missing C atom near the SiO2/4H-SiC(1-100) interface, site coordinated to 4 Si in the 4H-SiC layer, at a distance of 1.2 Å from interface 2 by DFT (r2SCAN) (remark: one site in one model; the carrier is trapped on other atoms nearby; involves a charge that breaks a bond of the interface's own; the same calculation in HSE06 missed its lab check) → Hubbard U of the defect level, U_eff, with q = -1 as the middle charge state -0.10 eV
O vacancy near the HfO2/Ga-terminated GaAs(001) interface, 0.4 Å into the amorphous HfO2 from interface 2, the lower cation-terminated (001) face of GaAs against HfO2, at a site bonded to 2 Ga + 1 Hf by HISS (remark: one site in one model; the same calculation in HSE06 missed its lab check) → Hubbard U of the defect level, U_eff, with q = 0 as the middle charge state 2.10 eV, Hubbard U of the defect level, U_eff, with q = -1 as the middle charge state -0.15 eV
Ti on Hf's site near the interface of monoclinic HfO2(001) on amorphous SiO2, interface 2 + 0.8 Å into m-HfO2, 7 oxygen neighbours by DFT (r2SCAN) (remark: one site in one model; a lower electronic state wasn't relaxed; the same calculation in HSE06 missed its lab check) → Hubbard U of the defect level, U_eff, with q = -1 as the middle charge state 1.37 eV
Al vacancy close to the Al0.25Ga0.75N(0001)/Al2O3 interface, in Al0.25Ga0.75N, 3.4 Å from interface 1 (Al0.25Ga0.75N (0001), Ga face, against Al2O3), 4 N neighbours by hybrid DFT (HSE06) (remark: one site in one model; the defect moves or rebonds away from this site; this method missed its lab check) → Hubbard U of the defect level, U_eff, with q = +3 as the middle charge state 0.62 eV
C interstitial near the Al2O3/4H-SiC(0001) interface, interface 1, 4H-SiC(0001) (Si face) against a-Al2O3, site 3.1 Å into the Al2O3, nearest neighbours 1 Al + 2 O for charge +2 and 4 Al for charge -4 by TASK (remark: one site in one model; its depth differs with its charge; the same calculation in HSE06 missed its lab check) → Hubbard U of the defect level, U_eff, with q = +1 as the middle charge state -0.29 eV, Hubbard U of the defect level, U_eff, with q = 0 as the middle charge state 1.07 eV
O vacancy near the interface between amorphous Al2O3 and monolayer WSe2, Al2O3 on top, layer: amorphous Al2O3, distance from interface 2: 4.3 Å, bonded atoms: 3 Al by r2SCAN+rVV10 (remark: one site in one model; includes a wider rearrangement of the stack; the defect moves or rebonds away from this site; not converged with the cell's size; a lower structure may be missing; the same calculation in HSE06 missed its lab check) → Hubbard U of the defect level, U_eff, with q = +1 as the middle charge state -1.44 eV
silicon monovacancy near the interface of HfSiO4 with the (001) face of silicon, site coordinated to 4 Si in the Si layer, 8.6 Å below its upper (001) interface with HfSiO4 (interface 1) by HISS (remark: one site in one model; the defect moves or rebonds away from this site; not converged with the cell's size; the same calculation in HSE06 missed its lab check) → Hubbard U of the defect level, U_eff, with q = 0 as the middle charge state 0.34 eV, Hubbard U of the defect level, U_eff, with q = -1 as the middle charge state 0.59 eV
interstitial O near the interface of amorphous HfO2 on amorphous Al2O3, 0.3 Å into the amorphous Al2O3 from interface 2, bonded to 2 Al + 1 Hf at charge 0, bonded to 2 Al + 1 Hf at charge -2 by DFT (r2SCAN) (remark: one site in one model; includes a wider rearrangement of the stack; the defect moves or rebonds away from this site; not converged with the cell's size; the same calculation in HSE06 missed its lab check) → Hubbard U of the defect level, U_eff, with q = -1 as the middle charge state -0.71 eV
interstitial H near the interface of Hf0.5Zr0.5O2/SiO2 on Si(001), 3.1 Å into the amorphous Hf0.5Zr0.5O2 from interface 2, the first interface of SiO2 with Hf0.5Zr0.5O2, bonded to 1 O at charge +1, bonded to 2 Hf + 1 Zr at charge -1 by HISS (remark: one site in one model; the H stays a proton, with its electrons on the stack's own atoms; the same calculation in HSE06 missed its lab check) → Hubbard U of the defect level, U_eff, with q = 0 as the middle charge state -0.77 eV
N on O's site near the interface of Al2O3 on GaN(0001), 0.8 Å into the amorphous Al2O3 from interface 1, the Ga face, (0001), of GaN against Al2O3, at a site bonded to 2 Al + 1 Ga by DFT (r2SCAN) (remark: one site in one model; the same calculation in HSE06 missed its lab check) → Hubbard U of the defect level, U_eff, with q = 0 as the middle charge state 0.55 eV
Zn_Hf defect near the interface between amorphous HfO2 and the amorphous InGaZnO4 beneath it, layer: amorphous HfO2, distance from interface 2: 1.3 Å, bonded atoms: 6 O by DFT (r2SCAN) (remark: one site in one model; includes a wider rearrangement of the stack; involves a charge at which the stack's own anions bond to each other; the same calculation in HSE06 missed its lab check) → Hubbard U of the defect level, U_eff, with q = +1 as the middle charge state 0.11 eV, Hubbard U of the defect level, U_eff, with q = 0 as the middle charge state 0.51 eV, Hubbard U of the defect level, U_eff, with q = -1 as the middle charge state -0.19 eV
H interstitial near the amorphous HfO2/amorphous In2O3 interface, z = 3.2 Å into a-In2O3 (z = 0 at interface 1), nearest bonded atoms 1 O at q = +1 and 1 In at q = -1 by DFT (r2SCAN) (remark: one site in one model; includes a wider rearrangement of the stack; not converged with the cell's size; the same calculation in HSE06 missed its lab check) → Hubbard U of the defect level, U_eff, with q = 0 as the middle charge state -5.50 eV
O interstitial near the amorphous SiO2/amorphous InGaZnO4 interface, on the a-SiO2 side, 1.8 Å from interface 1, bonds to Si: 2 at charge +2, 2 at charge -2 by DFT (r2SCAN) (remark: one site in one model; the same calculation in HSE06 missed its lab check) → Hubbard U of the defect level, U_eff, with q = -1 as the middle charge state 0.33 eV
a Ga vacancy near the interface of HfO2 on GaN(0001), 3.5 Å into the GaN from interface 1, the Ga face, (0001), of GaN against HfO2, at a site bonded to 4 N by HISS (remark: one site in one model; the same calculation in HSE06 missed its lab check) → Hubbard U of the defect level, U_eff, with q = -2 as the middle charge state 0.49 eV
interstitial carbon near the Si(001)/SiO2 interface (model 2), bonded to 3 Si (charge +1) or 3 Si (charge -2), 1.3 Å into Si from interface 1 by DFT (r2SCAN) (remark: one site in one model; its rebonding leaves an atom further out short of a bond; the same calculation in HSE06 missed its lab check) → Hubbard U of the defect level, U_eff, with q = -1 as the middle charge state 0.09 eV
an O vacancy near the interface of amorphous La2O3 on amorphous HfO2, 0.5 Å into the amorphous La2O3 from interface 1, at a site bonded to 1 Hf + 3 La by TASK (remark: one site in one model; a lower structure may be missing; the same calculation in HSE06 missed its lab check) → Hubbard U of the defect level, U_eff, with q = +1 as the middle charge state 0.37 eV
an O vacancy near the interface of amorphous SiO2 on monolayer MoS2, 7.5 Å into the amorphous SiO2 from interface 1, at a site bonded to 2 Si by TASK (remark: one site in one model; includes a wider rearrangement of the stack; not converged with the cell's size; the same calculation in HSE06 missed its lab check) → Hubbard U of the defect level, U_eff, with q = +1 as the middle charge state -2.44 eV
Mg_In defect near the interface between amorphous HfO2 and the amorphous In3GaZn2O8 beneath it, layer: amorphous In3GaZn2O8, distance from interface 2: 1.1 Å, bonded atoms: 6 O by TASK (remark: one site in one model; involves a charge at which the stack's own anions bond to each other; not converged with the cell's size; the same calculation in HSE06 missed its lab check) → Hubbard U of the defect level, U_eff, with q = 0 as the middle charge state -0.49 eV
W on Si's site near the interface of pseudomorphic Si0.75Ge0.25 on Si(001), in Si0.75Ge0.25, 2.1 Å from interface 1, bonded to 4 Si atoms by DFT (r2SCAN) (remark: one site in one model) → Hubbard U of the defect level, U_eff, with q = -1 as the middle charge state 0.71 eV
oxygen interstitial defect in amorphous In-Ga-Zn oxide of metal composition In:Ga:Zn = 1:3:2, at a site where it rests at charge 0 as a peroxide ion, with O bonded to Ga at 1.94 Å, Ga at 2.12 Å, and O bonded to Zn at 2.02 Å, Ga at 2.16 Å, Zn at 2.19 Å by HSE06 (relaxed in HSE06) (remark: a learned potential made the glass; not checked against measurements, and a related check on crystals missed; one site in one model; a lower form of another sort isn't counted) → effective U of the defect -0.46 eV
As vacancy near the heterointerface of In0.5Ga0.5As grown pseudomorphically on InP(001), In0.5Ga0.5As side of interface 1, d = 6.6 Å, NN = 2 Ga + 2 In by TASK (remark: one site in one model; the defect moves or rebonds away from this site; not converged with the cell's size; the same calculation in HSE06 missed its lab check) → Hubbard U of the defect level, U_eff, with q = -2 as the middle charge state -0.17 eV
interstitial H near the interface of amorphous Al2O3 on SnO(001), 0.0 Å into the SnO from interface 1, bonded to 1 O at charge +1, bonded to 1 Sn at charge -1 by TASK (remark: one site in one model; includes a wider rearrangement of the stack; the H stays a proton, with its electrons on the stack's own atoms; the same calculation in HSE06 missed its lab check) → Hubbard U of the defect level, U_eff, with q = 0 as the middle charge state -0.68 eV
H interstitial near the Si3N4/GaN(1-100) interface, site in a-Si3N4 at 0.8 Å from interface no. 2, bound to 1 N in the +1 state and to 1 Ga plus 1 Si in the -1 state by hybrid DFT (HSE06) (remark: one site in one model; this method missed its lab check) → Hubbard U of the defect level, U_eff, with q = 0 as the middle charge state -3.42 eV
V_Ga near the interface of Si3N4 on the polar faces of Al0.25Ga0.75N, 0.7 Å from interface 1 toward the Al0.25Ga0.75N bulk, metal-polar (0001) Al0.25Ga0.75N/Si3N4 boundary, bonds to 4 N by TASK (remark: one site in one model; includes a wider rearrangement of the stack; not converged with the cell's size; the same calculation in HSE06 missed its lab check) → Hubbard U of the defect level, U_eff, with q = +3 as the middle charge state 0.98 eV, Hubbard U of the defect level, U_eff, with q = +2 as the middle charge state -0.44 eV